Calculated properties

According to GGA-PBEsol, FePtPd$_3$Ir$_3$ (#25) (parallel spins) has a mean density of states in a window of roughly ±0.4 eV centred on E$_F$ of 1.172 states/eV per atom, a spin polarization around the Fermi energy of 1.35 % and a largest local spin magnetic moment μ$_{spin}$ of 2.854 μ_B. According to HSE06, TaGeW$_2$Si$_2$ (#38) (under an applied pressure of 5 GPa) has a calculated E$_{gap}$ of 0.00 eV. At the HSE06 level, TiV$_6$Mn$_2$ (#12) shows a ΔE$_f$ of 0.17 eV per atom. At the vdW-DF3-opt2 level, GaSbSe$_2$Te (#156) shows a volume per atom of 26.1 Å3/atom. According to r²SCAN, Ti$_2$HfIr$_2$CoAl$_2$ (#115) has a minimum optical phonon frequency ω$_{min}$ at the Γ point (imaginary modes negative) of 85.77 1/cm. At the GGA-PBEsol level, AgAl2Se4 (P-42m) shows an elastic stiffness constant C$_{33}$ of 53.95 GPa, an elastic stiffness constant C$_{44}$ of 15.42 GPa, a Voigt-Reuss-Hill Poisson ratio ν$_{VRH}$ of 0.344, a longitudinal sound speed in the polycrystalline material of 3.520 km s⁻¹, a polycrystalline transverse sound velocity of 1.716 km s⁻¹ and an elastic-constant Debye temperature T$_D$ of 197.7 K. At the HSE06 level, Ca$_2$Ir$_2$Al$_7$Cd (#10) (in the Ba$_2$Ir$_2$Al$_7$Cd lattice) shows a mean density of states in a window of roughly ±0.4 eV centred on E$_F$ of 0.309 states/eV per atom. According to GGA-PBEsol, Co$_4$Pt$_5$In (#123) has an elastic stiffness constant C$_{11}$ of 409.1 GPa, an elastic stiffness constant C$_{12}$ of 111.6 GPa, an elastic stiffness constant C$_{13}$ of 178.5 GPa, an elastic stiffness constant C$_{33}$ of 299.6 GPa, an elastic stiffness constant C$_{44}$ of 91.63 GPa and a Voigt-Reuss-Hill Poisson ratio ν$_{VRH}$ of 0.326. According to PET-OMat-S (machine-learned potential), ordered SrSe$_{0.8}$Te$_{0.2}$ (#87) has a modulus of rigidity (Hill average) of 25.16 GPa, an E$_{VRH}$ of 62.30 GPa, an elastic stiffness constant C$_{11}$ of 82.20 GPa, an elastic stiffness constant C$_{12}$ of 21.80 GPa, an elastic stiffness constant C$_{13}$ of 15.35 GPa and an elastic stiffness constant C$_{33}$ of 87.46 GPa. At the BEEF-vdW level, Co$_2$Ni$_3$Pt$_5$Cu$_6$ (#1) (47% unlike-species pairs, P1 ordering) shows a mean density of states in a window of roughly ±0.4 eV centred on E$_F$ of 0.988 states/eV per atom, a spin polarization around the Fermi energy of -43.01 % and a largest local spin magnetic moment μ$_{spin}$ of 1.819 μ_B. At the GGA-PBEsol level, ZnCuMo$_2$O$_8$ (#2) (under an applied pressure of 4 GPa) shows a magnetic moment per atom of 0.08 Bohr magnetons per atom. According to r²SCAN, Ba3SrMg4 (P4/mmm) has a volume per atom of 40.5 Å3/atom. According to LDA, Pt$_5$Ge (#65) (remark: doubtful: it includes the strain energy of another functional's geometry) has a ΔE$_f$ of -0.14 eV per atom. According to rVV10, Nb2Sn3S10 (C2/m) has a directionally averaged hole effective mass (harmonic mean) of 0.862 m_0. According to EV93, Ba2SrSb2 (P-3m1) (remark: doubtful) has a mean clamped-ion dielectric constant of 9.316 and a directionally averaged long-wavelength refractive index of 3.052. At the GGA-PBEsol level, Sr$_2$PtI (#11) shows a volume per atom of 31.6 Å3/atom.